Computed values

WC gives MgLu<sub>3</sub>Rh<sub>3</sub>Cu<sub>2</sub> in Amm2 (biaxial ε<sub>∥</sub> = +1.6%, (001) plane) an electronic density of states near the Fermi level (within about 0.2 eV) of 0.429 states/eV per atom.

DFT-r2SCAN predicts that Lu<sub>2</sub>ScAlO<sub>6</sub> in C2/m (ε_[010] = +1.5%, uniaxial) has a cell volume per atom of 11.2 Å³ per atom.

r2SCAN+rVV10 predicts that FeN<sub>3</sub>O<sub>3</sub>Br in P6<sub>3</sub>mc (remark: doubtful) has a direction-averaged hole mass m<sub>h</sub> (harmonic mean) of 3.765 mₑ.

PBEsol+SOC gives Fe<sub>2</sub>Pt<sub>3</sub>Pd<sub>7</sub> in C2/m a calculated VBM–CBM gap of 0.00 eV.

SOGGA11 gives Cs<sub>3</sub>H<sub>2</sub>F in Cmmm a total energy with respect to the I4/mmm-ordered phase of 0.615 meV per atom.

DFT (LDA) gives Nb<sub>8</sub>Cr in I4/mmm a cell volume per atom of 16.4 Å³ per atom.

PET-OMat-S (machine-learned potential) gives CoAgCu<sub>2</sub>Al<sub>6</sub> in P3m1 a G<sub>VRH</sub> of 57.12 GPa, a Young's modulus E in the Hill approximation of 145.5 GPa, an elastic tensor component C<sub>11</sub> of 180.0 GPa, an elastic tensor component C<sub>12</sub> of 81.49 GPa, an elastic tensor component C<sub>13</sub> of 52.02 GPa and an elastic tensor component C<sub>33</sub> of 233.5 GPa.

DFT-PBEsol gives Hf2MoWO10 in Pm (+1% biaxial strain in the (001) plane) an energy difference ΔE with respect to the unstrained lattice of 2.709 meV per atom and an average in-plane stress (σ<sub>xx</sub> + σ<sub>yy</sub>)/2 (tensile > 0) of 3.689 GPa.

r2SCAN+D3(BJ) gives TaPtSe4 in P-3m1 (P-3m1 order with 0% unlike pairs) an electronic density of states near the Fermi level (within about 0.4 eV) of 0.295 states/eV per atom.

DFT-r2SCAN predicts that WRu<sub>2</sub>Co in R-3m (lattice parameters set to WMo<sub>2</sub>Co values) has an electronic density of states near the Fermi level (within about 0.2 eV) of 0.921 states/eV per atom, an average v<sub>F</sub> of 4.117 10⁵ m/s, a spin polarization around the Fermi energy of -30.57 % and a highest spin magnetic moment among all atomic sites of 2.106 μ_B.

DFT-r2SCAN gives BaYFe<sub>2</sub>O<sub>5</sub> in P4/mmm (remark: not the ground state) a magnetic moment per atom of 0.98 μB/atom.

vdW-DF predicts that ZrVS<sub>3</sub>Se in Pm (ε_[010] = -0.75%, uniaxial) has a magnetic moment per atom of 0.17 μB/atom.

PET-OMat-S (machine-learned potential) gives niobium tin carbide MAX phase a formation enthalpy of -0.46 eV per atom.

DFT-r2SCAN predicts that Co<sub>4</sub>P<sub>6</sub>N<sub>12</sub>O in I-43m (remark: not the ground state) has an effective mass of electrons of 1.97 mₑ.

DFT (LDA) predicts that WSn<sub>2</sub>S<sub>4</sub>Se<sub>2</sub> in P3m1 (lattice parameters set to WV<sub>2</sub>S<sub>4</sub>Se<sub>2</sub> values) has an electronic density of states near the Fermi level (within about 0.2 eV) of 0.215 states/eV per atom.

GFN1-xTB (tight binding) gives Ga<sub>4</sub>P<sub>3</sub>Bi in I-42m a lowest q = 0 optical phonon frequency ν<sub>opt</sub> (minus sign if imaginary) of 57.83 cm-1.

DFT-HSE06 predicts that NiPt<sub>3</sub>Te<sub>4</sub> in Fmmm (+3% equibiaxial strain in (001), other strain components zero) has a calculated VBM–CBM gap of 0.00 eV.

DFT-PBEsol predicts that Nb<sub>3</sub>Si<sub>2</sub> in P4/mbm (external pressure of 15 GPa) (remark: doubtful: the average over energy may be far from the value at the Fermi level itself, and can even change the other way) has an electronic density of states near the Fermi level (within about 0.2 eV) of 0.681 states/eV per atom.

DFT-HSE06 gives rock salt mercury selenide in Fm-3m (remark: doubtful: it includes the strain energy of another functional's geometry) an energy relative to the P63/mmc phase of 99.99 meV per atom.

BLYP gives WZn<sub>12</sub> in Im-3 an electronic density of states near the Fermi level (within about 0.4 eV) of 0.289 states/eV per atom.

DFT-r2SCAN gives LiSb<sub>3</sub>O<sub>4</sub>Cl<sub>2</sub> in Amm2 a formation enthalpy of -1.49 eV per atom.

rMS-RPBEl predicts that Mn6FeGaO2 in Fm-3m (remark: doubtful: it includes the strain energy of another functional's geometry) has a formation enthalpy of -0.29 eV per atom.

r2SCAN+D3(BJ) predicts that C<sub>16</sub>H<sub>6</sub>S<sub>6</sub> in C2/c (external pressure of 3 GPa) has a longest center-to-vertex distance in the S coordination polyhedron of 1.740 Å and a ΔV/V<sub>0</sub> of -12.46 %.

DFT-r2SCAN predicts that FeZnSn2O6 in R3 has a cell volume per atom of 11.6 Å³ per atom.

DFT-PBEsol predicts that ZrTiCo<sub>2</sub> in P4/mmm (P4/mmm configuration, 67% heteroatomic pairs) has a calculated VBM–CBM gap of 0.00 eV.

optB88-vdW gives Au<sub>4</sub>ZnCdO<sub>8</sub> in F-43m (remark: doubtful: the cells may be in different spin or electronic states, so their differences needn't come from the stated change) an electronic density of states near the Fermi level (within about 0.4 eV) of 0.882 states/eV per atom.

DFT-PBEsol predicts that TiCo<sub>5</sub> in F-43m (lattice parameters set to HfCo<sub>5</sub> values) (remark: doubtful) has an electronic density of states near the Fermi level (within about 0.2 eV) of 1.236 states/eV per atom, a spin polarization around the Fermi energy of -70.33 %, a G<sub>VRH</sub> of 84.07 GPa, a Young's modulus E in the Hill approximation of 216.4 GPa, an elastic tensor component C<sub>11</sub> of 262.1 GPa and an elastic tensor component C<sub>12</sub> of 123.1 GPa.

DFT-PBEsol gives Pd<sub>9</sub>InSn<sub>2</sub> in P4/mmm a formation enthalpy of -0.51 eV per atom.

DFT-r2SCAN gives wurtz-kesterite Ag<sub>2</sub>FeSiS<sub>4</sub> (parallel spin alignment) a magnetic moment per atom of 0.50 μB/atom.

DFT-r2SCAN predicts that Sr<sub>4</sub>In<sub>2</sub>Zn<sub>6</sub>Sn<sub>3</sub>Ge<sub>5</sub> in Fmm2 has a cell volume per atom of 23.1 Å³ per atom.

TM gives Co<sub>3</sub>PtNi<sub>2</sub> in P2/m an electronic density of states near the Fermi level (within about 0.2 eV) of 0.861 states/eV per atom, a spin polarization around the Fermi energy of -62.54 % and a highest spin magnetic moment among all atomic sites of 1.841 μ_B.

DFT-HSE06 predicts that Ti<sub>3</sub>C<sub>2</sub>As in P6<sub>3</sub>/mmc (biaxial ε<sub>∥</sub> = -1%, (10-10) plane) has a calculated VBM–CBM gap of 0.00 eV.